Computed values

La3NbO7 (space group Cmcm)
functional: r2SCAN
ρ_calc: 6.27 g/cm^3
ΔE vs. competing phases: -33 meV per atom
atomization energy per atom: 7.04 eV per atom

orthorhombic Ti3Mn (space group #71)
functional: r2SCAN
net magnetic moment μ: 0.00 μ_B/atom

CrVO4-type VPO4 (space group Cmcm)
functional: HSE06 (on a learned potential's structures, which DFT didn't relax again where its forces were small, with any size correction from that potential's own relaxations, and in HSE06's lattice)
HSE06 migration barrier of interstitial H along the lowest-energy path: 0.131 eV

cubic TiNiZn2 (space group #216), (110)-oriented surface, slab: large
functional: RPBE
RPBE adsorption energy of H: -0.73 eV
DFT-RPBE OH adsorption energy: -1.255 eV
RPBE ΔΔE_ads (H − OH): 0.53 eV

chalcopyrite MgSiP2 (space group I-42d)
functional: derived from HSE06, and from the study of doping limits (r2SCAN, against HSE06's band edges)
energy span from the hole-doping limit to the electron-doping limit: 2.14 eV

tetragonal TaWN (space group #129), (001)-oriented surface
functional: r2SCAN
surface energy σ: 1.48 J/m^2

rhombohedral Ga31O45(BO3) (space group #146)
functional: B3LYP
volume: 9.9 Å3/atom

tetragonal BaPdF4 (space group #140)
functional: r2SCAN
bulk modulus: 62 GPa